[r2SCAN+rVV10] 180° domain wall on (100) in polar orthorhombic (Pca21) ZrO2, under -1% biaxial strain in the plane perpendicular to the polar axis, tetragonal pattern retained, polar layers displaced by ½ unit cell: average bond length of Zr in the domain interior = 2.151 angstrom, ⟨d(Zr)⟩ at the DW = 2.198 angstrom, Zr mean bond length (moving domain wall, transition state) = 2.193 angstrom